- LiTi3O6 (space group Cm, No. 8): r²SCAN+U density-of-states mass of conduction electrons 7.3 m0, effective density of states for electrons at T = 300 K 4.9e+20 cm⁻³, gap to the next-higher conduction band in the same spin channel 0.15 eV, hole effective mass 6.2 m0, hole density-of-states effective mass 10 m0, VB effective density of states at 300 K 8.1e+20 cm⁻³
- HfRu3B (space group Pm-3m): r2SCAN number of 5d electrons per hafnium atom in filled states 2.7, barycentre of the filled part of the Hf 5d band referenced to the Fermi energy -2.30 eV, number of 4d electrons per ruthenium atom in filled states 7.2, barycentre of the filled part of the Ru 4d band referenced to the Fermi energy -2.45 eV, number of 2p electrons per boron atom in filled states 2.4, barycentre of the filled part of the B 2p band referenced to the Fermi energy -4.25 eV
- Ca2[B3O4(OH)4]Cl (space group P21/c, No. 14): r2SCAN average Bader charge of Ca 1.65 e, average Bader charge of H 0.61 e, average Bader charge of B 2.43 e, average Bader charge of O -1.53 e, average Bader charge of Cl -0.79 e
- Zn2GaAl (space group Pmma, No. 51): r2SCAN (remark: metallic, and in good metals electrons carry most of the heat) ratio of bulk to shear moduli (K/G) 3.21, longitudinal speed of sound 4.36 km/s, shear-wave speed cs 2.05 km/s, mean sound speed 2.30 km/s, ΘD 276 K, theoretical minimum κL 0.76 W/(m·K)
- Bi6Ti3MoO18 (space group P1, No. 1): HSE06 calculated smallest valence-to-conduction band separation at the same k-point 3.34 eV, calculated band gap with SOC 3.21 eV, calculated spin-orbit-corrected direct band-gap energy 3.29 eV
- Sr3Mn2AlO9 (space group P-3m1, No. 164): r²SCAN+U largest on-site spin moment (sphere-integrated) 2.50 μB
- YScSn2 (space group Pmc21): r2SCAN interband ε2 at 3 eV 15, interband ε2 at 5 eV 10
- RbBiGeS4 (space group P21/c, No. 14): r²SCAN shifted to the HSE06 gap + spin-orbit coupling RI at 589 nm (close to the ab-plane normal) 2.71, refractive index along the b axis at 589 nm 2.95, index of refraction at 9° to the a-axis for a wavelength of 589 nm 2.98
- Y3InGe2 (space group Pnma, No. 62): r2SCAN formation energy from the elements -0.74 eV atom⁻¹
- CsKPdCl6 (space group P312, No. 149): r²SCAN+rVV10 calculated smallest valence-to-conduction band separation at the same k-point 1.90 eV
- Mn4Ir7Ge6 (space group Im-3m, No. 229): r2SCAN real part of the dielectric function at 633 nm 16, imaginary dielectric function ε2(633 nm) 16
- La2YSn2 (space group P4/mbm, No. 127): r2SCAN average on-site plus induced spin moment μs per La 0.17 μB, average on-site plus induced spin moment μs per Y 0.32 μB
- Ac2Rh2I (space group P-6m2, No. 187): r²SCAN+rVV10 C_abs/V of a small sphere in water (400–700 nm) 15 μm²/μm³, C_abs/V of a small sphere in water (700–1350 nm) 3.6 μm²/μm³
- Li2MgSiSe4 (space group Pmn21, No. 31): r²SCAN + spin-orbit coupling VB spin splitting 8 meV, valence-band spin-splitting coefficient α 0.15 eV Å, conduction-band spin splitting Δc 0.00 meV, conduction band spin splitting parameter αc 0.07 eV Å
- ScFeNiP2 (space group I-4m2, No. 119): r2SCAN L* 73, a* 1, color parameter b* 0.00, C* 1
- La4SiAsS2 (space group P2/m, No. 10): r²SCAN+rVV10 resistivity–mean free path product along the worst axis 30.1 ×10⁻¹⁶ Ω m²
- monostrontium ruthenate (SrRuO3) (space group R-3c, No. 167): r2SCAN average Bader charge of Sr 1.63 e, average Bader charge of Ru 1.84 e, average Bader charge of O -1.16 e
- Cs4MnAs2Cl12 (space group R-3m, No. 166): r²SCAN+U+rVV10 energy above the convex hull 2 meV atom⁻¹, crystal density 3.52 g/cc
- Ca4Au5Ga3 (space group Cm, No. 8): r2SCAN elastic stiffness constant C46 -4.2 GPa
- Ca2IrZn2 (space group Immm): r2SCAN ⟨V_Bader⟩(Ca) 14.8 Å3, ⟨V_Bader⟩(Ir) 34.7 Å3, ⟨V_Bader⟩(Zn) 20.9 Å3
- KTlPb2Br6 (space group R3, No. 146): r²SCAN+rVV10 calculated bandgap 2.93 eV
- RbK2BAs2 (space group C2/c): r²SCAN+rVV10 shifted to the HSE06 gap calculated absorption edge offset above Eg 0.59 eV, direct absorption edge (α = 10 μm⁻¹) 2.77 eV, direct optical absorption coefficient α at λ = 589 nm 0.00 per μm, ideal solar cell efficiency for a 0.5 μm thick absorber with direct absorption only 7.1 %
- Mg6IrIn2 (space group P-62m): r2SCAN number of 5d electrons per iridium atom in filled states 8.7, barycentre of the filled part of the Ir 5d band referenced to the Fermi energy -2.29 eV, number of 5s electrons per indium atom in filled states 1.6, barycentre of the filled part of the In 5s band referenced to the Fermi energy -5.52 eV, number of 5p electrons per indium atom in filled states 3.3, barycentre of the filled part of the In 5p band referenced to the Fermi energy -2.55 eV
- TiCoIrGa (space group F-43m, No. 216): r2SCAN number of 3d electrons per titanium atom in filled states 2.9, barycentre of the filled part of the Ti 3d band referenced to the Fermi energy -2.76 eV, number of 3d electrons per cobalt atom in filled states 7.8, barycentre of the filled part of the Co 3d band referenced to the Fermi energy -2.30 eV, number of 5d electrons per iridium atom in filled states 8.0, barycentre of the filled part of the Ir 5d band referenced to the Fermi energy -3.52 eV